Calculated properties

formula & system & functional & remark & kinetic energy of the projectile (at 1.2 fs) [eV] & kinetic energy of the projectile (at 7.1 fs) [eV] & kinetic energy of the projectile (at 13 fs) [eV] & kinetic energy of the projectile (at 19 fs) [eV] & kinetic energy of the projectile (at 25.2 fs) [eV] & kinetic energy of the projectile (at 31.6 fs) [eV] \\
\hline
Br-terminated Si(100)-(2×1) (one Br per dimer atom) & one impact of a neutral 25 eV Ar atom, incident along the normal, on a line that passes 0.53 Å from Si 2.5 Å below the top and 1.39 Å from Si 3.8 Å below the top, slab at 0 K, depths below the host's highest atom, negative above it & r²SCAN molecular dynamics & one trajectory, not a mean & 25.03 & 25.00 & 24.65 & 23.49 & 21.84 & 21.52 \\